Computed values

ordered Cs0.5K0.5CdAs [P3m1, no. 156] (at the lattice parameters of CsKPb2As2) was studied in r²SCAN, where its mean nearest-neighbour (NN) spacing equals 2.893 angstrom and its ⟨dNN⟩ (Cd site, 3-fold coordination) equals 2.548 angstrom.

In3Se3S [R-3m, no. 166] was studied in DFT-LDA, where its theoretical bandgap energy equals 0.0 eV.

Within DFT-LDA, Ni5GeS2 [I4/mmm] is found to have a mean density of states in a window of roughly ±0.2 eV centred on EF of 0.614 states/eV per atom.

CrNb4 [I4/m, no. 87] was studied in GGA-PBEsol, where its cell volume per atom equals 16 Å3/atom.

Rh5Cu2 [Immm, no. 71] (-1.2% uniaxial strain parallel to [001]) was studied in GGA-PBEsol, where its strain energy Es equals 1.867 meV/atom and its axial stress under uniaxial loading (tensile positive) equals -3.766 GPa.

CuSe2Br6 [P-1, no. 2] (at 1 GPa) was studied in r²SCAN+D3(BJ), where its unit-cell parameter a equals 3.982 angstrom, its b lattice parameter equals 7.576 angstrom, its c-axis lattice parameter equals 8.692 angstrom, its ρ_calc equals 4.689 g/cm^3, its mean nearest-neighbour (NN) spacing equals 2.355 angstrom and its ⟨dNN⟩ (Cu site, 4-fold coordination) equals 2.423 angstrom.

Within r²SCAN, TaNiSi2 [Cmcm, no. 63] is found to have a compression modulus of 178 GPa.

Ca2AlTaO6 [Fm-3m, no. 225] was studied in HSE, where its ρ_calc equals 5.653 g/cm^3, its mean nearest-neighbour (NN) spacing equals 2.052 angstrom, its unit-cell parameter a equals 7.670 angstrom and its ⟨dNN⟩ (Ca site, 12-fold coordination) equals 2.712 angstrom.